Within r2SCAN meta-GGA, SnSi2Ge3 (space group I-4m2) ([001] axis strained uniaxially by +1%) is found to have a total energy per atom referenced to zero strain of 0.675 meV/atom and an axial stress under uniaxial loading (tensile positive) of 1.025 GPa.
Within rigid-ion Morse (force field), zinc orthosilicate (Zn2SiO4) (space group I-42m) (+1% [001] uniaxial strain, lateral dimensions fixed) is found to have a total energy per atom referenced to zero strain of 0.502 meV/atom and an axial stress under uniaxial loading (tensile positive) of 1.300 GPa.
PNO (space group Cc) (+3% (001) biaxial strain) was studied in DFT-LDA, where its total energy per atom referenced to zero strain equals 4.501 meV/atom and its mean in-plane normal stress in the tension-positive convention equals 2.023 GPa.
ordered Cs0.2K0.8H (space group C2/m) (ε_biax = -1.5% in the (001) plane, all other strains zero) was studied in DFT-LDA, where its total energy per atom referenced to zero strain equals 1.250 meV/atom and its mean in-plane normal stress in the tension-positive convention equals -0.638 GPa.
Within PET-OMAD-S (machine-learned potential), ordered Sc0.5In0.25Al0.25N (space group P2/m) ([100] axis strained uniaxially by +3.6%) is found to have a total energy per atom referenced to zero strain of 11.72 meV/atom and an axial stress under uniaxial loading (tensile positive) of 9.207 GPa.
Within DFT-LDA, tetradymite-type Bi2Se2Te (+1.5% (0001) biaxial strain) is found to have a total energy per atom referenced to zero strain of 3.047 meV/atom and a mean in-plane normal stress in the tension-positive convention of 1.132 GPa.
Within PET-OMat-S (machine-learned potential), bismuth oxyselenide (Bi2O2Se) (space group I4/mmm) ([100] axis strained uniaxially by -0.5%) is found to have a total energy per atom referenced to zero strain of 0.211 meV/atom and an axial stress under uniaxial loading (tensile positive) of -0.644 GPa.
Within SevenNet-l3i5 (machine-learned potential), In5NP3As (space group Imm2) ([100] axis strained uniaxially by -3%) is found to have a total energy per atom referenced to zero strain of 5.690 meV/atom and an axial stress under uniaxial loading (tensile positive) of -2.435 GPa.
Within DFT (PBEsol), Cd4Zn3S5Te2 (space group R3m) (-0.5% biaxial strain in the (0001) plane) is found to have a total energy per atom referenced to zero strain of 0.361 meV/atom and a mean in-plane normal stress in the tension-positive convention of -0.473 GPa.
α-cristobalite SiO2 (space group P41212) (-1% biaxial strain in the (100) plane) was studied in r2SCAN meta-GGA, where its total energy per atom referenced to zero strain equals 0.774 meV/atom and its mean in-plane normal stress in the tension-positive convention equals -0.441 GPa.
half-Heusler TiIrAs (-0.5% (001) biaxial strain) was studied in DFT-LDA, where its total energy per atom referenced to zero strain equals 0.716 meV/atom and its mean in-plane normal stress in the tension-positive convention equals -1.120 GPa.
cubic MgTi2O4 ([001] axis strained uniaxially by +2%) was studied in PET-MAD-S 1.6 (machine-learned potential), where its total energy per atom referenced to zero strain equals 1.637 meV/atom and its axial stress under uniaxial loading (tensile positive) equals 2.555 GPa.
Within MS-B86bl, AgAlSiSe4 (space group I-4) (+2% uniaxial strain along [001], other dimensions held) is found to have a total energy per atom referenced to zero strain of 1.448 meV/atom and an axial stress under uniaxial loading (tensile positive) of 0.976 GPa.
Within DFT (PBEsol), corundum-type V2O3 (space group R-3c) (-1.2% biaxial strain in the (10-10) plane) (remark: doubtful) is found to have a total energy per atom referenced to zero strain of 3.489 meV/atom and a mean in-plane normal stress in the tension-positive convention of -4.768 GPa.
ordered Mg0.5Zn0.5S (space group R3m) (-4.5% (0001) biaxial strain) was studied in TM, where its total energy per atom referenced to zero strain equals 35.17 meV/atom and its mean in-plane normal stress in the tension-positive convention equals -6.149 GPa.
Within MACE-MPA-0 (machine-learned potential), Mg2PN3 (space group Cmc21) (-1% uniaxial strain along [001]) is found to have a total energy per atom referenced to zero strain of 0.562 meV/atom and an axial stress under uniaxial loading (tensile positive) of -1.606 GPa.
Within DFT-LDA, Rb2ZrClI3Br2 (space group Cm) ([001] axis strained uniaxially by +2%) is found to have a total energy per atom referenced to zero strain of 0.896 meV/atom and an axial stress under uniaxial loading (tensile positive) of 0.430 GPa.
Within MS1, Mg6TiO8 (space group Fm-3m) ([001] axis strained uniaxially by -1.5%) is found to have a total energy per atom referenced to zero strain of 1.596 meV/atom and an axial stress under uniaxial loading (tensile positive) of -3.275 GPa.
Al3GaO6 (space group Pc) (+1% uniaxial strain along [010]) was studied in r2SCAN meta-GGA, where its total energy per atom referenced to zero strain equals 1.056 meV/atom and its axial stress under uniaxial loading (tensile positive) equals 3.911 GPa.
Within r2SCAN meta-GGA, ordered MgS0.25Se0.75 (space group Pm-3m) ([001] axis strained uniaxially by -1.5%) is found to have a total energy per atom referenced to zero strain of 1.700 meV/atom and an axial stress under uniaxial loading (tensile positive) of -1.855 GPa.
Fr2LuAgBr6 (space group Fm-3m) ([110] axis strained uniaxially by -1.5%) was studied in r2SCAN+D3(BJ)-ATM, where its total energy per atom referenced to zero strain equals 0.729 meV/atom and its axial stress under uniaxial loading (tensile positive) equals -0.457 GPa.
sodium yttrium oxide (NaYO2) (space group P6_3/mmc) ([11-20] axis strained uniaxially by -2%) was studied in BLYP, where its total energy per atom referenced to zero strain equals 3.718 meV/atom and its axial stress under uniaxial loading (tensile positive) equals -4.031 GPa.
Within DFT-LDA, LiBiS2 (space group R-3m) (+0.75% (0001) biaxial strain) is found to have a total energy per atom referenced to zero strain of 0.693 meV/atom and a mean in-plane normal stress in the tension-positive convention of 0.839 GPa.
Within DFT (PBEsol), AgCuHgSnS4 (space group I-4) (+1.5% (100) biaxial strain) is found to have a total energy per atom referenced to zero strain of 1.654 meV/atom and a mean in-plane normal stress in the tension-positive convention of 0.804 GPa.